Simulation summary

The reaction Hf(NEtMe)4 → C12H31HfN4* + H* (by C-H scission; Hf(NEtMe)4 = tetrakis(ethylmethylamido)hafnium) on clean (100) surface of copper (supercell area of 1.01 nm²) was studied in r2SCAN+rVV10 (remark: crowded by its periodic images), where its Bader partial charge on the reacting Cu atom in the transition-state structure equals 0.17 e, its Bader partial charge on the reacting C atom in the transition-state structure equals 0.31 e and its Bader partial charge on the reacting H atom in the transition-state structure equals -0.17 e.